bixbyite In2O3 (space group Ia-3), Cr on In's site, charge +2, spin 1/2, on the In site with 6 O at a mean 2.19 Å, about C2 symmetry, nucleus: In with 5 O at 2.14 to 2.17 Å, 3.47 Å from the atom with the most spin, mean of 2 alike / DD-PBE0 on HSE06 geometries (remark: the isotropic part lacks core polarization) / ¹¹⁵In isotropic hyperfine constant: 37.8 MHz / ¹¹⁵In anisotropic HF coupling A_aniso (A∥ = A_iso + 2A_aniso): 1.19 MHz
indium monophosphide (InP), V_In-O_P associate, charge -1, spin 1/2, about Cs symmetry, nucleus: In with 4 P at 2.55 to 2.57 Å, 2.55 Å from the atom with the most spin / HSE (remark: the isotropic part lacks core polarization) / ¹¹⁵In isotropic hyperfine constant: -100 MHz / ¹¹⁵In anisotropic HF coupling A_aniso (A∥ = A_iso + 2A_aniso): -1.56 MHz